| compound | system | theory | remark | result |
|---|---|---|---|---|
| zircon-type ZrSiO₄ | diffusion of interstitial Ru, path: the lowest for long-range travel, charge +1 | HSE06 | a change of spin could lower the barrier; a rival form or path lies close; not checked against measurements | migration volume ΔV_m = ∂E_m/∂P 2.3 Å3 |
| BP (F-43m) with C on 3.12% of the B sites (1.3×10²¹ cm⁻³) | periodic array of neutral dopants, at the undoped r2SCAN lattice, no spin-orbit coupling | r2SCAN | not checked against measurements | number of conduction electrons per impurity atom 1 |
| a-In-Zn-O (cation ratio In:Zn = 1:3) | Zn atom (bonded to 5 O at 2.04 to 2.12 Å), defect-free, quenched sample 7 | LAK on r2SCAN geometries | such values missed their lab check; a learned potential made the glass | C_Q (e²qQ/h) of ⁶⁷Zn 11.9 MHz |
| surface reaction SiH₃N(CH₃)₂* → SiH₂N(CH₃)₂* + H* on the silicon-terminated (111) face of C54-phase TiSi₂ at an initial C₆H₆ coverage of 1.7 per nm² | 1.82 nm² cell | harmonic transition-state theory on optB88-vdW//rev-vdW-DF2 | the same calculation in rev-vdW-DF2 missed its lab check on clean surfaces' barriers; may be too fast, as any rise to the separated fragments isn't counted | log10 of the rate constant of the forward reaction in s⁻¹ at 200 °C 12.9; log10 of the rate constant of the forward reaction in s⁻¹ at 300 °C 13.0; log10 of the rate constant of the forward reaction in s⁻¹ at 400 °C 13.0 |